First-principles data

DFT (PBE) run on Li4SSe (R-3m), Bi substituting for S, 1 in 4 finished: lattice constant a = 4.254 Å, c-axis length = 20.51 Å, mean distance between the dopant and its 8 nearest neighbours = 2.751 Å, change in average atomic volume = 6.806 %
r2SCAN meta-GGA run on orthorhombic GaAlIn₂P₂As₂ (Fmm2, No. 42), Pb incorporated on the Al sublattice, substitution level 1/4 finished: lattice constant a = 8.234 Å, b = 8.268 Å, c-axis length = 11.70 Å, mean distance between the dopant and its 4 nearest neighbours = 2.733 Å, change in average atomic volume = 2.903 %
DFT (PBE) run on rhombohedral Cd₅SeTe₄ (R3m, No. 160), Bi incorporated on the Te sublattice (site 1 of 4), substitution level 1/16 finished: lattice constant a = 4.616 Å, c-axis length = 56.95 Å, mean distance between the dopant and its 4 nearest neighbours = 2.891 Å, change in average atomic volume = 0.369 %
DFT (PBEsol) run on cubic BZO (Pm3̄m, No. 221), N incorporated on the O sublattice, 4.76% N doping finished: lattice constant a = 4.193 Å, mean distance between the dopant and its 2 nearest neighbours = 2.155 Å, change in average atomic volume = 0.570 %
r2SCAN+D3(BJ) run on rhombohedral In₃Te₄ (R3̄m, No. 166) finished: lattice constant a = 4.283 Å, c-axis length = 40.87 Å [experiment: a = 4.27, c = 40.9 Å (hR7)]
DFT (PBEsol) run on tetragonal Mg₂SSe (P4̄m2, No. 115), As incorporated on the Se sublattice, substitution level 1/8 finished: lattice constant a = 4.071 Å, c-axis length = 5.886 Å, mean distance between the dopant and its 4 nearest neighbours = 2.587 Å, change in average atomic volume = 0.340 %
DFT (PBE) run on SnGe3 (R3m) finished: lattice constant a = 4.240 Å, c-axis length = 20.82 Å, theoretical density = 5.174 g/cm^3, average nearest-neighbor distance = 2.548 Å, minimum interatomic distance excluding H atoms = 2.493 Å
DFT (PBEsol) run on orthorhombic NbTiO₄ (Cmmm, No. 65) finished: lattice constant a = 6.620 Å, b = 6.755 Å, c-axis length = 2.956 Å, theoretical density = 5.144 g/cm^3, average nearest-neighbor distance = 1.982 Å, shortest interatomic contact = 1.970 Å